* wurtz-stannite GaCd$_2$AgS$_4$, Bi-on-S substitution (site 3 of 3), 1 in every 16 substituted: optB86b-vdW (remark: doubtful: differences from other cells or methods may come from unequal k-meshes, smearings or other settings) largest single-site spin moment (m$_{max}$) 0.279 μB
* Ni$_4$Pd$_8$La in I4/mmm, no. 139: hybrid DFT (HSE06) largest single-site spin moment (m$_{max}$) 1.260 μB
* CoCu$_2$Ca$_2$O$_2$S$_2$ in I4/mmm, no. 139: DFT-PBEsol (remark: doubtful) largest single-site spin moment (m$_{max}$) 1.486 μB
* TlErSe$_2$ in R-3m, no. 166: DFT (r2SCAN) largest single-site spin moment (m$_{max}$) 2.945 μB